Crystal; Space group; Case; Theory; Remark; QTAIM charge of a single Te atom 5.3 Å away from the defect centre [e]; QTAIM charge of a single Cd atom 5.5 Å away from the defect centre [e]
zinc-blende CdTe; F-43m; interstitial Te, charge +2; r2SCAN; metastable, as the same atoms form a lower defect; -0.57; 0.58